When breakdown of RuH(PF2)2(PF3) already adsorbed on ruthenium (0001) into RuH(PF2)(PF3)* and PF2* is calculated with rev-vdW-DF2 (remark: an earlier saddle may be higher), the breaking Ru-P bond distance at the TS is 3.30 angstrom, the magnitude of the TS imaginary frequency with the slab atoms held fixed is 66 1/cm, the net charge on the adsorbate at the saddle point (Bader partitioning) is -0.47 e and the ΔZPE‡ (forward) is 0.02 eV.